Calculated properties

* amorphous SiO2 with 4.1 × 10¹⁴ F atoms/cm², etch step (*O)SiF3 + HF(g) → *OH + SiF4(g) (HF breaking the last Si-O back bond; once the site has reacted with 2 HF), initial coordination shell of the reacting Si: 3 F at 1.56, 1.57 and 1.57 Å plus 1 O at 1.60 Å, scissile bond 1.60 Å, supercell area 1.45 nm²: r²SCAN+rVV10 (remark: one patch of a glass that a learned potential made; one site of one small amorphous model; the surface is metastable, as it has a lower form) bond length d_O–H in the product for the bond formed in the reaction 0.97 angstrom